Simulation summary

1. BaTiO₃ (Pm3̄m, no. 221), lattice fixed to that of SrTiO₃: PBEsol lowest ω_opt(Γ) (< 0 if imaginary) 101.4 cm-1, average ε∞ 6.701 [experimental value: unstrained BaTiO3 (P4mm): electronic permittivity = 5.8 (square of refractive index)]
2. Ga₈P₃As₂Sb₃ (Pm, no. 6): PBE formation energy per atom -0.25 eV/atom
3. ScAlO₃ (R3c, no. 161): MS2 directional harmonic mean hole mass ⟨1/mh*⟩⁻¹ 1.089 m_0
4. ordered Sc₀.₇₅In₀.₂₅N (P4̄3m, no. 215), +1% biaxial strain parallel to (111): PBEsol0 calculated smallest valence-to-conduction band gap at the same k-point 3.951 eV
5. CdBeSeTe (P3m1, no. 156): PBE lowest ω_opt(Γ) (< 0 if imaginary) 49.48 cm-1
6. FeTaSe₄ (Cmmm, no. 65): PET-OMat-S (machine-learned potential) (remark: not the ground state) lowest ω_opt(Γ) (< 0 if imaginary) 12.22 cm-1
7. LaSc₂RuO₆ (R3, no. 146): HSE06+D3(BJ)-ATM calculated bandgap 0.00 eV
8. Mg₅In₃ (P3m1, no. 156): PET-OMat-S (machine-learned potential) (remark: without LO-TO splitting) highest phonon wavenumber at q = 0 (without LO–TO splitting) 238 cm-1
9. TiSiC₂ (P6₃mc, no. 186): PBEsol (remark: without LO-TO splitting) highest phonon wavenumber at q = 0 (without LO–TO splitting) 791 cm-1
10. Sr₂HfSnO₆ (P4/m, no. 83), lattice fixed to that of Sr₂HfPbO₆: HSE06@PBE calculated bandgap 4.40 eV
11. ZrPtS₄ (P2/m, no. 10): PET-OMat-S (machine-learned potential) (remark: doubtful: it includes the strain energy of another functional's geometry) formation energy per atom -0.85 eV/atom
12. Cs2NaLaCl6 (P4/mmm), P4/mmm order with 33% unlike pairs: r2SCAN V/N 34.8 A^3/atom